Calculated properties

| compound | symmetry | theory | largest atomic moment [μB] | magnetisation [T] | size of the spin polarisation at Fermi level [%] | lead of parallel spins over the best other order [meV per magnetic atom] |
|---|---|---|---|---|---|---|
| Mg2Co2H | P4/mmm | DFT-r2SCAN | 1.42 | 0.00 | 0.00 | -9 |